Computed values

When PrTiFe11 (Imm2) is calculated with PBE, the lattice parameter along the a axis is 4.698 Å, the unit cell dimension b is 8.591 Å and the lattice parameter c is 8.583 Å.